[Boltzmann equation in PET-MAD, on a structure that the potential relaxed and DFT didn't] MgP2O6 (space group C2/c), temperature: 300: Λ50 at room temperature (phonon BTE, MLIP) = 16.0 nm, κph(300 K) along a from Boltzmann transport with a machine-learned force field = 4.65 W/(m·K), BTE-calculated LTC along the b axis at room temperature using a machine-learning force field (MLFF) = 5.11 W/(m·K)
[Boltzmann equation in PET-MAD, on a structure that the potential relaxed and DFT didn't] Sr2Bi2Te5 (space group P-3m1, no. 164), temperature: 300: Λ50 at room temperature (phonon BTE, MLIP) = 20.7 nm